[SevenNet-l3i5 (machine-learned potential)] Ba3La3InO9 (R3, #146) (remark: without LO-TO splitting): ω_max(Γ) = 589 cm-1
[PET-OMat-S (machine-learned potential)] Ba3LaZn4 (P4/mmm, #123) (remark: without LO-TO splitting): ω_max(Γ) = 101 cm-1
[PET-MAD-S 1.6 (machine-learned potential)] ordered Ta0.5Nb0.5As (Pc, #7) (remark: without LO-TO splitting): ω_max(Γ) = 278 cm-1
[EAM (force field)] WCo4Al3 (I4/mmm, #139) (remark: without LO-TO splitting): ω_max(Γ) = 315 cm-1
[DFT (PBEsol)] Ni2CoCuIn8 (P422) (remark: without LO-TO splitting): ω_max(Γ) = 206 cm-1
[PET-OMat-S (machine-learned potential)] Ba6NiMn (P-31c, #163) (remark: not the ground state; without LO-TO splitting): ω_max(Γ) = 119 cm-1
[DFT (PBEsol)] La4Al3Cd (C2/m) (remark: without LO-TO splitting): ω_max(Γ) = 296 cm-1
[DFT-LDA] Fe9Co2Pt (P4/mmm, #123) (remark: without LO-TO splitting): ω_max(Γ) = 323 cm-1